* triclinic LiPdO2 (space group No. 2): r2SCAN formation enthalpy -1.15 eV atom⁻¹
* tetragonal BaZn9Al2 (space group No. 141): r2SCAN formation enthalpy -0.17 eV atom⁻¹